Simulation summary

According to PET-OMat-S (machine-learned potential), MnO (#166) (+2% [11-20] uniaxial strain) (remark: doubtful) has an E_strained − E_unstrained of 2.278 meV/atom and a stress along the uniaxial loading direction (positive for tension) of 3.180 GPa.
According to DFT (PBEsol), a freestanding sheet of HfS2Se2Sn (uniaxial strain εyy = +1.5%, y in-plane and ⊥ shortest lattice vector) has an E_strained − E_unstrained of 1.568 meV/atom and a uniaxial stress (tension positive) of 0.819 N/m.
According to PBE+D3(BJ), Cu2O (#224) (-0.75% [001] uniaxial strain) has an E_strained − E_unstrained of 0.046 meV/atom and a stress along the uniaxial loading direction (positive for tension) of -0.142 GPa.
According to DFT (LDA), CdMg2O4Zn (#12) (biaxially strained by +1% in the (100) plane) (remark: doubtful: it includes the strain energy of another functional's geometry) has an E_strained − E_unstrained of 5.268 meV/atom.